Computed values

RPBE on rescaled r2SCAN geometries gives the bound F–vacancy pair, with the vacancy on the N site, in cubic zirconium nitride (space group Fm-3m) (F next to 6 Zr, including the vacancy's formation, F taken from HF with release of H2, removed N referred to the pure element) (remark: not checked against measurements) a solution energy without ZPE correction of 2.75 eV and an energy of dissolution (r2SCAN ZPVE included) of 2.68 eV.
PBE0-D3(BJ) on r2SCAN+rVV10 geometries gives one CO2 molecule in amorphous SiBCN with 8 at.% H (Si28B24N54C8H10 model) (at one cell's lowest site, centred 2.78 Å from the nearest atom of the undisturbed glass, closest contact O to H 2.21 Å) (remark: not checked against measurements; the glass is a bond-switching model; for the intact gas, which may also react with the glass) a solution energy (relative to the free gas, negative if bound) of -0.53 eV.
rev-vdW-DF2 on r2SCAN+rVV10 geometries predicts that one He atom in amorphous Si4O5N2 (at one cell's lowest site, centred 2.92 Å from the nearest atom of the undisturbed glass, closest contact He to O 2.93 Å) (remark: not checked against measurements; a learned potential made the glass) has a solution energy (relative to the free gas, negative if bound) of -0.06 eV.
RPBE on r2SCAN geometries predicts that the point defect Al_V in trigonal divanadium nitride (space group P-31m) (rich limits set by the pure elements or spontaneous vacancies, ignoring other compounds) (remark: not checked against measurements) has a solution energy of Al under V-rich conditions, relative to bulk Al of 1.21 eV and a solution energy of Al under N-rich conditions, relative to bulk Al of -0.06 eV.